Computed values

| crystal | symmetry | system | functional | remark | computed electronic band gap [eV] |
|---|---|---|---|---|---|
| Pb4SnTeS4 | R3m | - | r2SCANh | - | 0.81 |
| NdScI3 | C2/m | - | DD-r2SCANH | 4f levels left out | 0.98 |
| Ba2O6TbW | Fm-3m, #225 | - | HSE06 | 4f levels left out | 0.51 |
| Be2Te3Zn | Cc, #9 | - | HSE06 | - | 2.77 |
| LuMoO4 | P2/c, #13 | ISPIN = 1 | r2SCANh | - | 0.00 |
| sodium metaborate (NaBO2) | R-3c, #167 | - | HSE06 | - | 6.04 |
| CuGa3P2Se2 | Fmm2, #42 | - | HSE06 | - | 1.27 |
| stannite CdCu2SiTe4 | I-42m, #121 | - | HSEsol | - | 1.32 |
| B6GaO18ScSr6 | R-3, #148 | - | r2SCANh | - | 6.44 |
| GeO8Ti3 | I-42m, #121 | - | HSE06 | - | 4.32 |
| Ca4V2O9 | P-3c1 | - | HSE06 | - | 3.65 |
| Ga2SnTe | I-42d, #122 | - | HSE06+D3 | - | 0.88 |